Simulation summary

Calculations on ordered Sn$_{0.25}$Si$_{0.25}$Ge$_{0.5}$ in No. 156 (+1.2% uniaxial strain along [11-20]) with DFT-r2SCAN yield a volume of 25.2 Å³ per atom. With MACE-MPA-0 (machine-learned potential), we obtain for SbGaNP in No. 6 (+0.75% uniaxial strain along [001]) an energy relative to the unstrained cell of 0.137 meV/atom and a uniaxial stress, positive in tension of 0.320 GPa.